Simulation summary

- HCl at Ni-terminated Ni<sub>2</sub>Si(100) (δ phase, b < a < c axis convention) precovered by 2.9 PF<sub>3</sub> per nm², cell cross-section 1.05 nm^2: r²SCAN+rVV10//rev-vdW-DF2 (remark: the same calculation in rev-vdW-DF2 missed its lab check on clean surfaces) adsorbate binding energy (negative = attractive) -0.66 eV
- H<sub>2</sub>O<sub>2</sub> on aminated monoclinic-phase HfO<sub>2</sub>(001), 3.8 μ₂-NH<sub>2</sub> and 3.8 μ₂-OH per nm², not dissociated, surface concentration 0.95E14 cm-2: HSE06-D3//r²SCAN+rVV10 (remark: not checked against measurements; the surface is metastable, as it has a lower form) electronic adsorption energy ΔE<sub>ads</sub>, exothermic negative -0.93 eV
- additional CO on Ir(211) already covered with 7.3 CO/nm², cell cross-section 1.09 nm^2: r²SCAN+rVV10//rev-vdW-DF2 (remark: the same calculation in rev-vdW-DF2 missed its lab check on clean surfaces; the layer rearranges into a higher form than its reference, and a lower one may exist; the layer has a lower arrangement that the search missed) adsorbate binding energy (negative = attractive) -2.24 eV, adsorption energy penalty vs. the clean surface (positive = weaker binding) 0.47 eV
- Mo(acac)3 on Mo(110) with 24.0 preadsorbed B atoms per nm², 1.75 nm² cell, acac: acetylacetonate: rev-vdW-DF2 (remark: this method missed its lab check on clean surfaces; the search may have missed a lower arrangement of the layer) adsorbate binding energy (negative = attractive) -2.24 eV
- Si<sub>2</sub>H<sub>6</sub> on Ru(0001) + 3.1 Me-amd/nm² precoverage, 1.59 nm² cell, Me-amd: N,N'-dimethylacetamidinate: RPBE//rev-vdW-DF2 (remark: the same calculation in rev-vdW-DF2 missed its lab check on clean surfaces; an adsorbed state may be short-lived; only a state on top of the layer, and a chemisorbed one may have been missed; it may split as it lands) adsorbate binding energy (negative = attractive) 0.24 eV
- HCN adsorbate on the CoAl(110) slab with mixed Al–Co termination and a pre-existing I adlayer of 2.2 atoms/nm², cell cross-section 0.91 nm^2: RPBE//rev-vdW-DF2 (remark: the same calculation in rev-vdW-DF2 missed its lab check on clean surfaces) adsorbate binding energy (negative = attractive) -1.51 eV, adsorption energy penalty vs. the clean surface (positive = weaker binding) -0.03 eV
- acetylacetone (enol) adsorbed on bare amorphous Al2O3, coverage 0.90 per nm², intact: HSE06-D3//r²SCAN+rVV10 (remark: not checked against measurements; one small patch, and a learned potential made the glass; at best metastable, as a reacted form is lower in r2SCAN+rVV10) electronic adsorption energy ΔE<sub>ads</sub>, exothermic negative -2.26 eV
- Al(CH<sub>3</sub>)<sub>2</sub>Cl* on Al/Ni-terminated NiAl(110) precovered with 3.2 CH<sub>2</sub>CHCH<sub>2</sub>/nm², cell cross-section 0.94 nm^2: optB88-vdW//rev-vdW-DF2 (remark: the same calculation in rev-vdW-DF2 missed its lab check on clean surfaces) adsorbate binding energy (negative = attractive) -1.15 eV, adsorption energy penalty vs. the clean surface (positive = weaker binding) 0.07 eV
- Cu(P(CH3)3)(acac) adsorbed on Al/Cu-terminated θ-CuAl2(101), acac: acetylacetonate: optB88-vdW//rev-vdW-DF2 (remark: the same calculation in rev-vdW-DF2 missed its lab check; some starts fell apart, so it may be short-lived) adsorbate binding energy (negative = attractive) -2.86 eV, ΔE<sub>form</sub>, energy zero set by solid Cu and CH<sub>4</sub>, H<sub>2</sub>O, PH<sub>3</sub> and H<sub>2</sub> gases 3.97 eV
- SiMe2(NMe2)2 adsorbed on fluorinated bixbyite Y2O3(111), with 3.1 bridging F per nm², not dissociated, surface concentration 0.52E14 cm-2: RPBE-D3//r²SCAN+rVV10 (remark: not checked against measurements) electronic adsorption energy ΔE<sub>ads</sub>, exothermic negative -1.19 eV
- SiH<sub>2</sub>I<sub>2</sub> on the PF<sub>3</sub>-modified Mo<sub>3</sub>Si(110) slab (silicon termination, initial PF<sub>3</sub> surface density 3.7 per nm²), cell cross-section 1.35 nm^2: RPBE//rev-vdW-DF2 (remark: the same calculation in rev-vdW-DF2 missed its lab check on clean surfaces; the layer rearranges into a higher form than its reference, and a lower one may exist) adsorbate binding energy (negative = attractive) 1.04 eV
- H<sub>2</sub>O<sub>2</sub> on Rh(111) at an initial Cp coverage of 1.9 nm⁻², cell cross-section 1.57 nm^2: optB88-vdW//rev-vdW-DF2 (remark: the same calculation in rev-vdW-DF2 missed its lab check on clean surfaces) adsorbate binding energy (negative = attractive) -0.76 eV